Calculated properties

free-standing Hf<sub>0.5</sub>Zr<sub>0.5</sub>O<sub>2</sub> slab (parent phase: tetragonal P42/nmc, orientation: (112), cation layers: 8), indexed with a = 3.6 Å, b = 3.6 Å, c = 5.2 Å, alternating Hf/Zr planes, (1×2) surface cell, unpassivated by r2SCAN+rVV10 (remark: not checked against measurements; the film left that phase as it relaxed, and what it became depends on the search) -> slab energy in excess of the bulk crystal divided by the total area of both surfaces 1.773 J m⁻², energy above the bulk monoclinic (P21/c) polymorph 602.2 meV per cation, magnitude of the vacuum-level step across the film 0.00 eV
a free-standing (100) film of 3 cation layers cut from polar orthorhombic (Pca21) ZrO2, polar axis c, bare by LDA on r2SCAN+rVV10 geometries (remark: not checked against measurements; the film left that phase as it relaxed, and what it became depends on the search) -> slab energy in excess of the bulk crystal divided by the total area of both surfaces 1.629 J m⁻², energy above the bulk monoclinic (P21/c) polymorph 912.7 meV per cation, magnitude of the vacuum-level step across the film 0.01 eV
freestanding (001)-oriented HfO<sub>2</sub> thin film 8 cation layers thick, cut from the ferroelectric orthorhombic Pca2_1 phase, polar c axis, 2 H<sub>2</sub>O adsorbed on each surface per 26 Å² cell, surfaces labeled by the as-cut polarization by r2SCAN+rVV10 (remark: not checked against measurements; the film left that phase as it relaxed, and what it became depends on the search) -> slab energy in excess of the bulk crystal and free H<sub>2</sub>O at 0 K, divided by the total area of both surfaces -0.113 J m⁻², E − E<sub>ref</sub> (ref.: bulk monoclinic P21/c with isolated H<sub>2</sub>O at 0 K) 21.7 meV per cation